crystal & case & functional & mean length of the stretching bonds [Å] \\
\hline
low-cristobalite SiO$_{2}$(101) (single-silanol coverage: 4.9 nm⁻²) & band of the antisymmetric C-H stretch of CH3 bonded to O (6 modes per cell) at the reacting site before the step O-Hf(OMe)3* + H2O → O-Hf(OH)(OMe)2* + MeOH (earlier: Hf(OMe)4 monomer binds at O-H and loses OMe as MeOH), 1.6 nm² per periodic cell & rev-vdW-DF2 & 1.104 \\